{"compound": "amorphous In-Zn oxide (In:Zn = 1:5)", "system": "O atom (bonded to 1 In and 3 Zn; 3.29 Å from the defect) at interstitial H (charge -1; as a hydroxyl; nearest metals Zn at 2.4 Å, Zn at 2.5 Å, Zn at 2.7 Å, Zn at 2.8 Å and Zn at 2.8 Å)", "method": "HSE06 on r2SCAN geometries", "remark": "such values missed their lab check; a learned potential made the glass; it may ionize in a larger cell; metals trap two of the electrons, and in HSE06 such forms are almost never as stable as charge +1", "¹⁷O quadrupole coupling C_Q (eQV_zz/h) [MHz]": -2.12}
{"compound": "amorphous indium gallium zinc oxide with an atomic ratio of In:Ga:Zn = 10:1:1", "system": "O atom (bonded to 4 In; 3.24 Å from the defect) at an O vacancy (charge 0; the missing O was bonded to 4 In; nearest metals In at 1.7 Å, In at 2.0 Å, In at 2.5 Å, In at 2.9 Å and Zn at 3.7 Å)", "method": "DFT (r2SCAN)", "remark": "such values missed their lab check; a learned potential made the glass", "¹⁷O quadrupole coupling C_Q (eQV_zz/h) [MHz]": 2.34, "quadrupole asymmetry parameter η": 0.27}
{"compound": "amorphous Ga-Zn oxide (Ga:Zn = 2:1)", "system": "O atom (bonded to 1 Ga and 3 Zn; 2.44 Å from the defect) at an O vacancy holding one H (charge +1; as H on metal; the missing O was bonded to 2 Ga and 1 Zn; nearest metals Ga at 1.7 Å, Zn at 2.0 Å, Ga at 2.5 Å, Zn at 2.9 Å and Ga at 3.1 Å)", "method": "LAK on r2SCAN geometries", "remark": "such values missed their lab check; a learned potential made the glass; includes a lasting rearrangement of the glass", "¹⁷O quadrupole coupling C_Q (eQV_zz/h) [MHz]": 3.23}
{"compound": "low-density amorphous InGaZnO4 (5.24 g/cm³)", "system": "O atom (of a hydroxyl; neighbours Ga at 1.88 Å (which has 4 O), In at 2.18 Å (6 O); H at 0.969 Å; 0.97 Å from the defect) at interstitial H (charge +1; as a hydroxyl; nearest metals Ga at 2.4 Å, In at 2.6 Å, Zn at 2.7 Å, Ga at 2.9 Å and Zn at 3.4 Å)", "method": "DFT (r2SCAN)", "remark": "such values missed their lab check; a learned potential made the glass", "¹⁷O quadrupole coupling C_Q (eQV_zz/h) [MHz]": -6.64, "quadrupole asymmetry parameter η": 0.84}